DFT results

amorphous MoO3 with 4.1 OH per nm² (a model of molybdenum's native oxide) versus amorphous SiO2 with 4.1 OH per nm², initial uptake of bis(cyclopentadienyl)ruthenium with no inhibitor, precursor at 10 Pa; transition-state theory on HSE06-D3(BJ)//r2SCAN+rVV10 (no better than guessing on published processes) (remark: r2SCAN+rVV10 missed its lab check on sticking probabilities; first steps on ideal surfaces, not a film's selectivity; one patch of a glass that a learned potential made; the slab has a lower form; this approach missed its lab check on selectivity; uptake on oxidised Mo is rough); log10 of the uptake rate on oxidised Mo over that on SiO2 (350 °C) 3.2